Calculated properties

ScSb$_{3}$Se$_{3}$Te$_{3}$ in Cm, 3 GPa; LDA; computed direct gap E$_{g}$,dir: 0.519 eV
YSc$_{2}$AlN$_{4}$ in I$\bar{4}$m2, (001) biaxial strain, ε = +1.5%; PET-OMat-S (machine-learned potential); volume per atom: 12.1 Å^3/atom
ordered Cd$_{0.5}$Zn$_{0.5}$S$_{0.75}$Se$_{0.25}$ in P3m1; PBEsol; hole eff. mass (directional harmonic avg.): 0.324 m_0
Re$_{3}$WS$_{4}$Se$_{4}$, atomically thin sheet; MS2; electronic DOS in a window of about ±0.2 eV centered on the Fermi energy: 0.322 states/eV per atom
wurtzite aluminum antimonide in P6$_{3}$mc; PBEsol (remark: doubtful); ε(0): 13.0 [measured: AlSb (zincblende, F-43m): static permittivity 11]
CsBiF$_{4}$ in R$\bar{3}$m, 1.5 GPa; r2SCAN (remark: doubtful); electron band mass: 1.26 m_0
ordered MgCuSi$_{0.5}$Ge$_{0.5}$O$_{4}$ in Imm2, (100) biaxial strain, ε = +1.2%; PBEsol; lattice constant a: 5.681 Å; lattice parameter b: 6.004 Å; unit-cell parameter c: 8.154 Å; density: 4.829 g/cm3; average nearest-neighbor distance ⟨d$_{NN}$⟩: 1.815 Å; shortest bond length from Si to its first coordination sphere: 1.673 Å
TaNb$_{2}$ZrN$_{4}$ in R3m; PBE; volume per atom: 11.1 Å^3/atom
MnCoNi$_{2}$ in Pmmm, uniaxial strain ε = -0.8% along [100]; PBEsol; electronic DOS in a window of about ±0.4 eV centered on the Fermi energy: 1.280 states/eV per atom; largest on-site spin moment: 2.827 μB; elastic strain energy: 0.644 meV/atom; axial stress under uniaxial loading (tensile positive): -2.323 GPa
Hf$_{2}$Ti$_{2}$VN$_{5}$ in I4/mmm, biaxially strained by +2% in the (001) plane, cell otherwise fixed; PBEsol; electronic DOS in a window of about ±0.2 eV centered on the Fermi energy: 0.518 states/eV per atom; elastic strain energy: 17.42 meV/atom; average in-plane normal stress (+ tensile, − compressive): 13.24 GPa
FeCr$_{2}$Se$_{4}$ in C2/m; LDA; lattice constant a: 12.11 Å; lattice parameter b: 3.242 Å; unit-cell parameter c: 5.908 Å; density: 7.557 g/cm3; average nearest-neighbor distance ⟨d$_{NN}$⟩: 2.340 Å; interaxial angle β in the conventional cell: 115.7 deg [measured: FeCr2Se4 (monoclinic, NiAs-related, C2/m): density 5.71 g/cm³ (X-ray)]
TiTa$_{2}$NbC$_{4}$ in Cm; PBE; volume per atom: 11.0 Å^3/atom